Simulation summary

Task: estimate the PBEsol result for LaPdSb2 (P4/nmm, #129).
Answer: E_form -0.91 eV/atom

Task: estimate the RPA@r²SCAN result for Ta3MoC4 (Pm-3m, #221).
Answer: E_form -0.51 eV/atom